Simulation summary

Compound & Case & Theory & Remark & ZPE correction to E$_{a}$,fwd with ordinary hydrogen (protium) [eV] & ΔE$_{ZPE}$‡ (forward, D) [eV] & ΔZPE‡_rev (H) [eV] & ZPE correction to the reverse activation energy (D) [eV] & ZPE correction to the reaction energy (H) [eV] & Change in reaction energy due to zero-point energy, deuterated [eV] \\
\hline
Ge•(Si₂Ge) dangling bond near the relaxed Si$_{0.5}$Ge$_{0.5}$(001)/SiO$_{2}$ boundary & 1.4 Å into the Si0.5Ge0.5 from interface 1, total charge +1, reaction: Ge-H + H on an anion → bare Ge + H2 & r²SCAN & one path at one site in one model; the reactants have a lower arrangement; only H's modes are counted; the same calculation in HSE06 missed its lab check & -0.109 & -0.077 & -0.024 & -0.017 & -0.085 & -0.060 \\